First-principles data

an O vacancy near the interface of Al2O3 on In-terminated InAs(001), 1.1 Å into the amorphous Al2O3 from interface 2, the lower cation-terminated (001) face of InAs against Al2O3, at a site bonded to 2 Al + 1 In
functional: HSE06
remark: one site in one model; this method missed its lab check
a_iso (115In, atom with the most spin, q = +1): 3396.5 MHz

aluminium nitride, nearest-neighbor H_{i}–Ti_{Al} pair, charge -2, spin 1, about Cs symmetry, nucleus: Al with 4 N at 1.80 to 1.91 Å, 3.15 Å from the atom with the most spin, mean of 2 alike
functional: HSE06
remark: the isotropic part lacks core polarization
principal ²⁷Al hyperfine coupling of smallest magnitude: 12.6 MHz
intermediate-magnitude principal value of the ²⁷Al hyperfine tensor: 12.7 MHz
largest-magnitude principal value of the ²⁷Al hyperfine tensor: 14.9 MHz

fluorinated α-Al2O3(0001), 15.3 F nm⁻² in bridging sites, recoil ejection of F from the surface, kick 25° from the outward normal at a random open azimuth to the outermost F, which has 2 F-Al bonds to the surface, 1.37 nm² cell at 0 K
functional: HSE06 on r2SCAN geometries
remark: not checked against measurements
energy required to fully detach neutral F without re-optimisation of any atomic positions: 7.55 eV

model 2 of the a-SiO2/a-InGaZnO4 interface with a nearby O vacancy and added N, 1.2 Å from interface 1 on the amorphous InGaZnO4 side
functional: HSE06
remark: one site in one model; shallow levels aren't counted; the defect moves or rebonds away from this site; includes a wider rearrangement of the stack; a more oxidized form may be more stable; its depth differs with its charge
preferred charge state for a Fermi level at the valence band top of amorphous InGaZnO4: 5 e

gas-phase CH3OH activation by Rh(CH2CHCH2)(CO)2 through oxidative addition to yield RhH(CH2CHCH2)(CH3O)(CO)2
functional: ωB97X-D3(BJ)
remark: the path may end in a higher isomer of the product
reaction entropy ΔS_r (298 K, 1 bar): -172.1 J/(mol K)
ΔZPVE from reactants to products: 0.1 kJ/mol

elemental silicon, nearest-neighbor Ge_{Si}–Au_{Si} pair, spin-polarized, total moment 2 μB at charge state +1 and 3 μB at charge state 0
functional: HISS
remark: the spin is unsure; such values missed their lab check
vertical photoluminescence energy for electron capture at charge +1: 0.99 eV
vertical electron photoionization energy of the defect in charge state 0: 1.22 eV
vertical transition energy for radiative hole capture, initial charge state 0: 0.20 eV
vertical valence-band-to-defect transition energy, initial charge +1: 0.43 eV

an O vacancy with added H near the interface of amorphous HfO2 on amorphous Al2O3, 0.1 Å into the amorphous Al2O3 from interface 1
functional: HSE06
remark: one site in one model; a lower structure may be missing; the passivant doesn't stay bonded at the defect; not checked against measurements
binding energy E_b referenced to an isolated H atom, positive for a bound state, with the defect charge unchanged at +2: 0.72 eV

the reaction Al(CH3)2Cl* → Al(CH3)2* + Cl* on Al-terminated RuAl(100) precovered with 2.5 (EtCp) per nm², 1.61 nm² cell
functional: harmonic transition-state theory on RPBE//rev-vdW-DF2
remark: the saddle has no imaginary mode on a rigid slab; the layer rearranges into a higher form than its reference, and a lower one may exist; the search may have missed a lower arrangement of the layer; may be too fast, as any rise to the separated fragments isn't counted; the reactant is unbound in this method, so this means little
lg(k_fwd/s⁻¹) at 200 °C: 13.0
lg(k_fwd/s⁻¹) at 300 °C: 13.1
lg(k_fwd/s⁻¹) at 400 °C: 13.1

gallium mononitride, nearest-neighbor Li_{Ga}–F_{N} pair, charge 0, Cs symmetry, local vibrational mode: the 3rd highest of 6, mostly of atoms other than the defect's Li and F, in a phonon gap
functional: r2SCAN
squared amplitude of the normalised mass-weighted eigenvector on one N atom at a distance of 1.97 Å from the defect Li: 0.27
fraction of the mode's kinetic energy on an N atom 1.96 Å from the defect's Li (larger fraction of 2 such atoms): 0.20
KE(N)/KE(mode) for N at 1.96 Å from defect Li (lower ratio of 2 such atoms): 0.19
kinetic energy distribution (KED) fraction for the Li atom in the defect: 0.03

antiferrodistortive strontium titanium oxide, Au_{Ti}, spin-polarized, total moment 0 μB at charge state -1 and 1 μB at charge state -2
functional: HISS
remark: one charge is never the lowest (negative U); depends on the cell's size; may include a distortion of the host itself; such values missed their lab check
emission FWHM at 0 K for hole capture in charge state -2: 0.57 eV

amorphous oxide of In and Zn in the atomic ratio 1:2, Zn atom (bonded to 3 O and 1 H; to 4 O without the defect; 1.73 Å from the defect) at an O vacancy with one H 3.9 Å away (charge -1; as H on metal; the missing O was bonded to 1 In and 3 Zn; the metals nearest to the vacant site are In at 1.7 Å, Zn at 1.8 Å, In at 2.4 Å, In at 2.5 Å and Zn at 3.2 Å)
functional: r2SCAN
remark: such values missed their lab check; a learned potential made the glass; it may ionize in a larger cell; metals trap two of the electrons, and in HSE06 such forms are almost never as stable as charge +1; includes a lasting rearrangement of the glass
zinc-67 quadrupolar coupling C_Q: 19.2 MHz
quadrupolar asymmetry parameter η_Q: 0.54

zircon-type hafnium(IV) silicate, nearest-neighbor Y_{Hf}–Ti_{Hf} pair, charge 0, spin 1/2, about C1 symmetry, nucleus: Y with 8 O at 2.20 to 2.43 Å, part of the defect, 2.33 Å from the atom with the most spin
functional: HSE06
net spin within the atom's Voronoi cell: 0.000 electrons
N_d↑ − N_d↓ in the atom's PAW sphere: -0.001 electrons